PBE0-D3(BJ) run on gaseous Hf(OH)(OMe)3 finished: closest Hf-O separation between the central atom and its ligands = 1.913 Å, longest Hf–O coordination distance at the Hf center = 1.934 Å, IAO partial charge of the central Hf atom = 1.60 e, Q_Bader of the central Hf = 2.70 e
PBE0-D3(BJ) run on gaseous Hf(OMe)4(CO) finished: closest Hf-O separation between the central atom and its ligands = 1.911 Å, longest Hf–O coordination distance at the Hf center = 1.924 Å, Hf-L bond length (L bound through C) = 2.897 Å, IAO partial charge of the central Hf atom = 1.52 e, Q_Bader of the central Hf = 2.70 e
PBE0-D3(BJ) run on gaseous [Hf(OMe)4]2 finished: closest Hf-O separation between the central atom and its ligands = 1.927 Å, longest Hf–O coordination distance at the Hf center = 2.195 Å, IAO partial charge of the central Hf atom = 1.58 e, Q_Bader of the central Hf = 2.71 e, r(M···M) between the two central atoms = 3.532 Å
ωB97X-D3(BJ) run on gaseous HfO(OH)⁺, singlet, cation of: hydroxooxohafnium finished: smallest hafnium–oxygen internuclear separation (central atom to ligand) = 1.712 Å, longest center-to-ligand Hf–O distance = 1.880 Å, angle subtended at Hf by two O atoms = 108 deg
ωB97X-D3(BJ) run on gaseous Hf(OMe)4(NHMe2)⁺, doublet, in loosely held pieces, cation of: (dimethylamine)tetramethoxohafnium (remark: DFT may falsely share the charge between the ion's pieces) finished: shortest hafnium–oxygen distance = 1.906 Å, distance between Hf and N = 3.643 Å
ωB97X-D3(BJ) run on gaseous Hf(OEt)4⁻, doublet, anion of: tetraethoxohafnium (remark: the ion is at best metastable) finished: smallest hafnium–oxygen internuclear separation (central atom to ligand) = 2.002 Å, longest center-to-ligand Hf–O distance = 2.030 Å, smallest angle subtended at hafnium by two bonded oxygen atoms = 88 deg, maximum O-Hf-O angle = 172 deg
PBE0-D3(BJ) run on gaseous Hf(OMe)4(OMe2) finished: closest Hf-O separation between the central atom and its ligands = 1.914 Å, longest Hf–O coordination distance at the Hf center = 2.390 Å, IAO partial charge of the central Hf atom = 1.58 e, Q_Bader of the central Hf = 2.71 e
PBE0-D3(BJ) run on gaseous Hf(OMe)4(NH2Me) finished: closest Hf-O separation between the central atom and its ligands = 1.923 Å, longest Hf–O coordination distance at the Hf center = 1.961 Å, Hf-L bond length (L bound through N) = 2.409 Å, IAO partial charge of the central Hf atom = 1.57 e, Q_Bader of the central Hf = 2.69 e
ωB97X-D3(BJ) run on gaseous HfO(OH)2⁺, doublet, cation of: dihydroxooxohafnium finished: smallest hafnium–oxygen internuclear separation (central atom to ligand) = 1.867 Å, longest center-to-ligand Hf–O distance = 1.953 Å, smallest angle subtended at hafnium by two bonded oxygen atoms = 108 deg, maximum O-Hf-O angle = 118 deg